{"compound": "Sc2CoSn", "space_group": "P4/mmm", "method": "r²SCAN", "remark": "doubtful: it relaxed to a cell whose proportions differ from the given one's by over 8%", "magnetization M [μB per atom]": 0.31}
{"compound": "RuAg7", "space_group": "I4/mmm", "method": "vdW-DF2", "magnetization M [μB per atom]": 0.00}
{"compound": "CsCuCoS2", "space_group": "I-4m2", "system": "+3% uniaxial strain along [001]", "method": "PBEsol", "magnetization M [μB per atom]": 0.53}
{"compound": "Sr2CoO3H", "space_group": "Immm", "method": "PBEsol", "magnetization M [μB per atom]": 0.16}